HSE12s gives YTiRh2 (space group P4/mmm) an atomic volume of 17.0 Å^3/atom.